Calculated properties

Compound & Case & Functional & Remark & Intrinsic-atomic-orbital (IAO) charge of Al (ground state) [e] \\
\hline
Al$_{2}$O$_{3}$/4H-SiC(0001) interface & Al atom (bonded to 6 O at 1.81 to 2.14 Å; 1.9 Å into the amorphous Al2O3 from the interface at the Si face (0001) of 4H-SiC) in a stack & hybrid DFT (HSE06) & one small model of the interface & 1.27 \\
fully strained Al$_{0.25}$Ga$_{0.75}$N on (0001) GaN & Al atom (bonded to 4 N at 1.89 to 1.90 Å; 6.1 Å into the Al0.25Ga0.75N from the interface at the N face (000-1) of GaN) in a stack & hybrid DFT (HSE06) & one small model of the interface; the alloy is an ordered stand-in & 1.08 \\
Al2O3 on Al0.25Ga0.75N(0001) & Al atom (bonded to 4 O at 1.74 to 1.86 Å; 2.3 Å from the defect's centre; 4.1 Å into the amorphous Al2O3 from the interface at the N face (000-1) of Al0.25Ga0.75N) at an O vacancy (charge 0; 3.2 Å into the amorphous Al2O3 from the interface at the N face (000-1) of Al0.25Ga0.75N) in a stack & hybrid DFT (HSE06) & one small model of the interface; the glass has partly ordered & 1.24 \\
Al$_{2}$O$_{3}$ on the Ga-terminated GaAs(001) surface & Al atom (bonded to 5 O at 1.84 to 2.05 Å; 1.8 Å into the amorphous Al2O3 from the interface) in a stack & hybrid DFT (HSE06) & one small model of the interface & 1.35 \\
orthorhombic Hf$_{0.5}$Zr$_{0.5}$O$_{2}$(100) film on an amorphous Al$_{2}$O$_{3}$ substrate & Al atom (bonded to 4 O at 1.76 to 1.83 Å; 3.3 Å from the defect's centre; 3.8 Å into the amorphous Al2O3 from the interface) at interstitial H (charge +1; 1.5 Å into the amorphous Al2O3 from the interface) in a stack & hybrid DFT (HSE06) & one small model of the interface; the alloy is an ordered stand-in & 1.31 \\
a-Al$_{2}$O$_{3}$ on a-InGaZnO$_{4}$ & Al atom (bonded to 3 O at 1.77 to 2.01 Å; 1.6 Å from the defect's centre; 3.7 Å into the amorphous Al2O3 from the interface) at an O vacancy (charge 0; 5.1 Å into the amorphous Al2O3 from the interface) in a stack & hybrid DFT (HSE06) & one small model of the interface & 0.84 \\
Al$_{2}$O$_{3}$ on the Ga-terminated GaSb(001) surface & Al atom (bonded to 5 O at 1.78 to 1.98 Å; 5.5 Å into the amorphous Al2O3 from the interface) in a stack & hybrid DFT (HSE06) & one small model of the interface & 1.34 \\
Al2O3 on As-terminated In0.5Ga0.5As(001) & Al atom (bonded to 4 O at 1.71 to 1.88 Å; 5.8 Å into the amorphous Al2O3 from the interface) in a stack & hybrid DFT (HSE06) & one small model of the interface; the alloy is an ordered stand-in & 1.36 \\